{"formula": "Ge2Si2TiZr", "sg": "F222, #22", "xc": "PET-OMat-S (machine-learned potential)", "excess enthalpy over a mechanical mixture of F222 TiGeSi and F222 ZrGeSi [meV/atom]": 30.80}